Simulation summary

r2SCAN run on MnCu3 (I4/mmm) finished: CIE 1976 lightness = 75, a* coordinate in CIELAB color space = 4, yellowness (b*) = 1, CIELAB chroma C* = 4
r2SCAN+rVV10 run on K4ZnAs2 (R-3m) finished: formation energy = -0.57 eV/atom